fluorinated β-phase Ga2O3(010) with 11.6 F per square nanometre, reaction Ga(NMe2)3* → Ga vacancy + Ga(NMe2)3(g) at a top Ga atom (originally bonded to 3 F and 2 O), surface unit cell of 1.37 nm² | rev-vdW-DF2//r2SCAN+rVV10 (remark: not checked against measurements; a state may be metastable; the surface is metastable, as it has a lower form) | etch product desorption energy 4.84 eV
(0001) surface of LaF3, reaction La(en)* + 3 F* → La vacancy + LaF3(en)(g) (en = ethylenediamine) at a top La atom (originally bonded to 9 F), surface unit cell of 1.33 nm² | r2SCAN+rVV10 (remark: not checked against measurements) | etch product desorption energy 6.36 eV
SnO2(110) (rutile, fluorinated, F coverage 9.3 nm⁻²), reaction Sn(CH3)* + 3 F* → Sn vacancy + SnF3(CH3)(g) at a top Sn atom (originally bonded to 5 O and 1 F), surface unit cell of 1.29 nm² | ωB97M-V//r2SCAN+rVV10 (remark: not checked against measurements; a state may be metastable; sensitive to the slab's thickness) | etch product desorption energy 5.76 eV
pristine wurtzite ZnO(10-10), reaction ZnCl2(NMe3)* + 2 H* (on O) → Zn vacancy holding 2 H + ZnCl2(NMe3)(g) at a top Zn atom (originally bonded to 3 O), surface unit cell of 1.34 nm² | r2SCAN+rVV10 (remark: not checked against measurements; a state may be metastable) | etch product desorption energy 3.21 eV